rev-vdW-DF2 predicts that the reaction IrO(EtCp)* → Ir(EtCp)* + O* on Ir(100) has an iridium-oxygen distance in the activated complex (bond being broken) of 2.25 Å, a magnitude of the imaginary frequency at the transition state in the rigid-slab approximation of 197 cm^-1, a net Bader charge of the adsorbate at the transition state of -0.81 e and a ZPE difference between transition state and initial state of -0.05 eV.